We ran r2SCAN+rVV10 on bis(1-dimethylamino-2-methyl-2-propoxo)nickel adsorbed on bare Cu(111) (coverage 0.67 per nm², intact) (remark: partly dissociated, with a bond stretched by over 18%) and found that its shortest bond from adsorbate Ni to surface Cu is 2.40 Å, its shortest bond from adsorbate N to surface Cu is 2.25 Å, its shortest bond from adsorbate O to surface Cu is 1.97 Å, its largest change in Ni-N bond length on adsorption is 1.785 Å, its largest change in Ni-O bond length on adsorption is 0.035 Å and its largest change in C-O bond length on adsorption is 0.034 Å.